Relaxed structures from a DFT study of ScN (Fm-3m); in shear on (001) along [110]

They can include metastable forms, forms that only their symmetry keeps from distorting, and reference structures, such as a clean host or a free molecule. Many lattices were held, and may come from another functional.

The crystal (ScN), relaxed in r2SCAN with its shear strain held at 1.4% and its other strains free:
{"group": "C2/m", "cell": {"a": 5.472, "b": 3.18, "c": 3.179, "beta": 124.72}, "sites": [["N", "2d", 0, 0.5, 0.5], ["Sc", "2a", 0, 0, 0]]}

The crystal (ScN), relaxed in r2SCAN with its shear strain held at 3.5% and its other strains free:
{"group": "C2/m", "cell": {"a": 5.419, "b": 3.181, "c": 3.177, "beta": 123.86}, "sites": [["N", "2d", 0, 0.5, 0.5], ["Sc", "2a", 0, 0, 0]]}

The crystal (ScN), relaxed in r2SCAN with its shear strain held at 7% and its other strains free:
{"group": "C2/m", "cell": {"a": 5.334, "b": 3.185, "c": 3.165, "beta": 122.3}, "sites": [["N", "2d", 0, 0.5, 0.5], ["Sc", "2a", 0, 0, 0]]}

The crystal (ScN), relaxed in r2SCAN with its shear strain held at 10.5% and its other strains free:
{"group": "C2/m", "cell": {"a": 5.256, "b": 3.191, "c": 3.148, "beta": 120.6}, "sites": [["N", "2d", 0, 0.5, 0.5], ["Sc", "2a", 0, 0, 0]]}

The crystal (ScN), relaxed in r2SCAN with its shear strain held at 14% and its other strains free:
{"group": "C2/m", "cell": {"a": 5.187, "b": 3.198, "c": 3.124, "beta": 118.75}, "sites": [["N", "2d", 0, 0.5, 0.5], ["Sc", "2a", 0, 0, 0]]}

The crystal (ScN), relaxed in r2SCAN with its shear strain held at 17.5% and its other strains free:
{"group": "C2/m", "cell": {"a": 5.132, "b": 3.205, "c": 3.097, "beta": 116.75}, "sites": [["N", "2d", 0, 0.5, 0.5], ["Sc", "2a", 0, 0, 0]]}

The crystal (ScN), relaxed in r2SCAN with its shear strain held at 21% and its other strains free:
{"group": "C2/m", "cell": {"a": 5.092, "b": 3.21, "c": 3.067, "beta": 114.63}, "sites": [["N", "2d", 0, 0.5, 0.5], ["Sc", "2a", 0, 0, 0]]}

The crystal (ScN), relaxed in r2SCAN with its shear strain held at 28% and its other strains free:
{"group": "C2/m", "cell": {"a": 5.082, "b": 3.211, "c": 3.011, "beta": 110.17}, "sites": [["N", "2d", 0, 0.5, 0.5], ["Sc", "2a", 0, 0, 0]]}

The crystal (ScN), relaxed in r2SCAN with its shear strain held at 31.5% and its other strains free:
{"group": "C2/m", "cell": {"a": 5.112, "b": 3.205, "c": 2.99, "beta": 107.93}, "sites": [["N", "2d", 0, 0.5, 0.5], ["Sc", "2a", 0, 0, 0]]}

The crystal (ScN), relaxed in r2SCAN with its shear strain held at 24.5% and its other strains free:
{"group": "C2/m", "cell": {"a": 5.076, "b": 3.212, "c": 3.037, "beta": 112.41}, "sites": [["N", "2d", 0, 0.5, 0.5], ["Sc", "2a", 0, 0, 0]]}

The crystal (ScN), relaxed in PBEsol with its shear strain held at 1.4% and its other strains free:
{"group": "C2/m", "cell": {"a": 5.434, "b": 3.159, "c": 3.158, "beta": 124.72}, "sites": [["N", "2d", 0, 0.5, 0.5], ["Sc", "2a", 0, 0, 0]]}

The crystal (ScN), relaxed in PBEsol with its shear strain held at 3.5% and its other strains free:
{"group": "C2/m", "cell": {"a": 5.382, "b": 3.16, "c": 3.155, "beta": 123.87}, "sites": [["N", "2d", 0, 0.5, 0.5], ["Sc", "2a", 0, 0, 0]]}

The crystal (ScN), relaxed in PBEsol with its shear strain held at 7% and its other strains free:
{"group": "C2/m", "cell": {"a": 5.296, "b": 3.164, "c": 3.145, "beta": 122.33}, "sites": [["N", "2d", 0, 0.5, 0.5], ["Sc", "2a", 0, 0, 0]]}

The crystal (ScN), relaxed in PBEsol with its shear strain held at 10.5% and its other strains free:
{"group": "C2/m", "cell": {"a": 5.216, "b": 3.171, "c": 3.128, "beta": 120.65}, "sites": [["N", "2d", 0, 0.5, 0.5], ["Sc", "2a", 0, 0, 0]]}

The crystal (ScN), relaxed in PBEsol with its shear strain held at 14% and its other strains free:
{"group": "C2/m", "cell": {"a": 5.144, "b": 3.179, "c": 3.106, "beta": 118.83}, "sites": [["N", "2d", 0, 0.5, 0.5], ["Sc", "2a", 0, 0, 0]]}

The crystal (ScN), relaxed in PBEsol with its shear strain held at 17.5% and its other strains free:
{"group": "C2/m", "cell": {"a": 5.084, "b": 3.188, "c": 3.079, "beta": 116.86}, "sites": [["N", "2d", 0, 0.5, 0.5], ["Sc", "2a", 0, 0, 0]]}

The crystal (ScN), relaxed in PBEsol with its shear strain held at 21% and its other strains free:
{"group": "C2/m", "cell": {"a": 5.038, "b": 3.196, "c": 3.05, "beta": 114.79}, "sites": [["N", "2d", 0, 0.5, 0.5], ["Sc", "2a", 0, 0, 0]]}

The crystal (ScN), relaxed in PBEsol with its shear strain held at 28% and its other strains free:
{"group": "C2/m", "cell": {"a": 5.004, "b": 3.203, "c": 2.995, "beta": 110.4}, "sites": [["N", "2d", 0, 0.5, 0.5], ["Sc", "2a", 0, 0, 0]]}

The crystal (ScN), relaxed in PBEsol with its shear strain held at 31.5% and its other strains free:
{"group": "C2/m", "cell": {"a": 5.019, "b": 3.201, "c": 2.973, "beta": 108.18}, "sites": [["N", "2d", 0, 0.5, 0.5], ["Sc", "2a", 0, 0, 0]]}

The crystal (ScN), relaxed in PBEsol with its shear strain held at 24.5% and its other strains free:
{"group": "C2/m", "cell": {"a": 5.011, "b": 3.201, "c": 3.021, "beta": 112.61}, "sites": [["N", "2d", 0, 0.5, 0.5], ["Sc", "2a", 0, 0, 0]]}

The crystal (ScN), relaxed in RPBE with the lattice free:
{"group": "Fm-3m", "cell": {"a": 4.544}, "sites": [["N", "4b", 0, 0, 0.5], ["Sc", "4a", 0, 0, 0]]}

The crystal (ScN), relaxed in RPBE with its shear strain held at 1.4% and its other strains free:
{"group": "C2/m", "cell": {"a": 5.529, "b": 3.214, "c": 3.213, "beta": 124.72}, "sites": [["N", "2d", 0, 0.5, 0.5], ["Sc", "2a", 0, 0, 0]]}

The crystal (ScN), relaxed in RPBE with its shear strain held at 3.5% and its other strains free:
{"group": "C2/m", "cell": {"a": 5.476, "b": 3.215, "c": 3.21, "beta": 123.85}, "sites": [["N", "2d", 0, 0.5, 0.5], ["Sc", "2a", 0, 0, 0]]}

The crystal (ScN), relaxed in RPBE with its shear strain held at 7% and its other strains free:
{"group": "C2/m", "cell": {"a": 5.392, "b": 3.218, "c": 3.198, "beta": 122.29}, "sites": [["N", "2d", 0, 0.5, 0.5], ["Sc", "2a", 0, 0, 0]]}

The crystal (ScN), relaxed in RPBE with its shear strain held at 10.5% and its other strains free:
{"group": "C2/m", "cell": {"a": 5.315, "b": 3.223, "c": 3.18, "beta": 120.56}, "sites": [["N", "2d", 0, 0.5, 0.5], ["Sc", "2a", 0, 0, 0]]}

The crystal (ScN), relaxed in RPBE with its shear strain held at 14% and its other strains free:
{"group": "C2/m", "cell": {"a": 5.249, "b": 3.229, "c": 3.156, "beta": 118.69}, "sites": [["N", "2d", 0, 0.5, 0.5], ["Sc", "2a", 0, 0, 0]]}

The crystal (ScN), relaxed in RPBE with its shear strain held at 17.5% and its other strains free:
{"group": "C2/m", "cell": {"a": 5.199, "b": 3.234, "c": 3.128, "beta": 116.66}, "sites": [["N", "2d", 0, 0.5, 0.5], ["Sc", "2a", 0, 0, 0]]}

The crystal (ScN), relaxed in RPBE with its shear strain held at 21% and its other strains free:
{"group": "C2/m", "cell": {"a": 5.172, "b": 3.236, "c": 3.098, "beta": 114.49}, "sites": [["N", "2d", 0, 0.5, 0.5], ["Sc", "2a", 0, 0, 0]]}

The crystal (ScN), relaxed in RPBE with its shear strain held at 28% and its other strains free:
{"group": "C2/m", "cell": {"a": 5.205, "b": 3.226, "c": 3.044, "beta": 109.9}, "sites": [["N", "2d", 0, 0.5, 0.5], ["Sc", "2a", 0, 0, 0]]}

The crystal (ScN), relaxed in RPBE with its shear strain held at 24.5% and its other strains free:
{"group": "C2/m", "cell": {"a": 5.175, "b": 3.233, "c": 3.069, "beta": 112.2}, "sites": [["N", "2d", 0, 0.5, 0.5], ["Sc", "2a", 0, 0, 0]]}
